Task: estimate the HSE06 ΔSCF on r²SCAN geometries result for an In atom (neighbours O at 1.98, 2.26, 2.35, 2.39 and 2.51 Å; H at 1.79 Å; nearest metal Ga at 3.10 Å; 1.79 Å from the defect) at an O vacancy holding two H (charge +2; as one H on metal and a hydroxyl; the missing O was bonded to 3 In and 1 Zn; nearest metals In at 2.0 Å, In at 2.3 Å, In at 2.4 Å, Zn at 2.4 Å and Zn at 3.0 Å) in amorphous-phase InGaZnO4 (remark: not checked against measurements; a learned potential made the glass; without the cell's charged background, about 0.2 eV higher per unit of positive charge).
Answer: core-level In 3d binding-energy shift (relative to its element's mean in the defect-free film) 0.48 eV

Q: What does PBEsol ΔSCF on r²SCAN geometries give for an oxygen self-interstitial in bixbyite In2O3 (charge -2, atom: In with 7 O at 2.14 to 2.38 Å, 2.1 Å from the defect) (remark: such values missed their lab check, which had only other elements)?
A: The core-level In 3d binding-energy shift (relative to the same site in the perfect crystal) is -0.96 eV and the core-level In 3d binding-energy shift (relative to the mean over In's sites in the perfect crystal) is -0.95 eV.